{"formula": "Mg₂Zn₃Te₅", "sg": "Imm2", "xc": "HSE06", "theoretical band gap [eV]": 2.49}
{"formula": "Ni₂Ag₂In₅Bi", "sg": "P3m1", "case": "+1.5% biaxial strain in the (0001) plane", "xc": "HSE06", "theoretical band gap [eV]": 0.00}
{"formula": "MoNi7", "sg": "Fm-3m", "xc": "EAM (force field)", "bulk modulus [GPa]": 167}
{"formula": "Ru", "sg": "Im-3m", "xc": "PBEsol+DMFT", "largest lasting moment of a d shell in the paramagnet [μB]": 0.379, "largest instantaneous moment of a d shell [μB]": 1.648, "mass enhancement of the quasiparticles": 1.462}
{"formula": "La2FeIr4Pb3", "sg": "P-4m2", "xc": "optB88-vdW", "density of states within about 0.2 eV of the Fermi level [states/eV per atom]": 0.773, "spin polarisation near the Fermi level [%]": -28.96, "largest spin moment on one atom [μB]": 2.826}
{"formula": "Sb₂GaP₂As", "sg": "I4mm", "xc": "revTPSS", "formation energy [eV/atom]": 0.07}
{"formula": "La₃Sb₂Te", "sg": "P6₃/mmc", "xc": "PET-MAD-S 1.6 (machine-learned potential)", "shear modulus (Hill average) [GPa]": 26.64, "Young's modulus (Hill average) [GPa]": 68.03, "elastic constant C11 [GPa]": 77.44, "elastic constant C12 [GPa]": 33.08, "elastic constant C13 [GPa]": 38.85, "elastic constant C33 [GPa]": 82.27}
{"formula": "WSTe", "sg": "P6₃mc", "xc": "GW (G0W0 from PBE)", "theoretical band gap [eV]": 0.96}
{"formula": "Na₂ZnBr₄", "sg": "Cmmm", "case": "-1% biaxial strain in the (001) plane", "xc": "PBEsol+D3(BJ)", "theoretical band gap [eV]": 3.14}
{"formula": "Ge₃Se₂S", "sg": "Amm2", "xc": "r2SCAN+rVV10", "formation energy [eV/atom]": -0.15}
{"formula": "LiGaGeSe₄", "sg": "I-4", "xc": "MACE-MPA-0 (machine-learned potential)", "shear modulus (Hill average) [GPa]": 14.18, "Young's modulus (Hill average) [GPa]": 35.72, "elastic constant C11 [GPa]": 38.45, "elastic constant C12 [GPa]": 10.27, "elastic constant C13 [GPa]": 23.28, "elastic constant C33 [GPa]": 36.59}
{"formula": "Cu₃AgCd₂Si₂S₈", "sg": "C2", "xc": "r²SCAN", "formation energy [eV/atom]": -0.62}
{"formula": "Pb4SSeTe2", "sg": "P4mm", "xc": "PET-OMAD-S (machine-learned potential)", "volume [Å³/atom]": 30.4}
{"formula": "RbSc₅Te₈", "sg": "C2/m", "case": "+2% uniaxial strain along [100]", "xc": "WC", "theoretical band gap [eV]": 0.35}
{"formula": "MoN", "sg": "P6₃/mmc", "case": "-1.5% biaxial strain in the (11-20) plane, other dimensions held", "xc": "PBEsol", "density of states within about 0.2 eV of the Fermi level [states/eV per atom]": 0.361, "energy relative to the unstrained cell [meV/atom]": 13.67, "mean in-plane stress, positive in tension [GPa]": -15.47}
{"formula": "TiNbRh₆In₄", "sg": "Cmmm", "xc": "PBEsol", "remark": "doubtful: it relaxed to a cell whose proportions differ from the given one's by over 8%", "density of states within about 0.4 eV of the Fermi level [states/eV per atom]": 0.679, "energy relative to the I4/mmm order [meV/atom]": -1.384}